DFT results

We ran r²SCAN+rVV10 on Rb2AuH (space group Cmcm) and found that its mean Bader charge (Rb) is 0.77 e, its mean Bader charge (Au) is -0.75 e and its mean Bader charge (H) is -0.78 e.
We ran DFT (r2SCAN) on LaCeO2Te (space group I4mm) and found that its mean Bader charge (La) is 2.01 e, its mean Bader charge (Ce) is 1.99 e, its mean Bader charge (O) is -1.35 e and its mean Bader charge (Te) is -1.31 e.
When Li4Ni3Co3Sn2O16 (space group Cm) is calculated with r²SCAN+U, the mean Bader charge (Li) is 0.89 e, the mean Bader charge (Ni) is 1.49 e, the mean Bader charge (Co) is 1.58 e, the mean Bader charge (Sn) is 2.56 e and the mean Bader charge (O) is -1.12 e.
When Cu2Fe5(PO4)6 (space group P-1) is calculated with r²SCAN+U, the mean Bader charge (Cu) is 1.29 e, the mean Bader charge (Fe) is 1.95 e, the mean Bader charge (P) is 3.89 e and the mean Bader charge (O) is -1.49 e.
We ran DFT (r2SCAN) on ScHfAg2Sn2 (space group P3m1) and found that its mean Bader charge (Sc) is 1.47 e, its mean Bader charge (Hf) is 1.27 e, its mean Bader charge (Ag) is -0.76 e and its mean Bader charge (Sn) is -0.61 e.
When Ba2AmOsO6 (space group Fm-3m) is calculated with DFT (r2SCAN), the mean Bader charge (Ba) is 1.58 e, the mean Bader charge (Am) is 2.09 e, the mean Bader charge (Os) is 2.26 e and the mean Bader charge (O) is -1.25 e.
We ran DFT (r2SCAN) on ThIrBC (space group P4/nmm) and found that its mean Bader charge (Th) is 2.14 e, its mean Bader charge (Ir) is -0.71 e, its mean Bader charge (B) is 0.73 e and its mean Bader charge (C) is -2.16 e.
We ran DFT (r2SCAN) on LiAgPtCl6 (space group P-31c) and found that its mean Bader charge (Li) is 0.91 e, its mean Bader charge (Ag) is 0.71 e, its mean Bader charge (Pt) is 1.07 e and its mean Bader charge (Cl) is -0.45 e.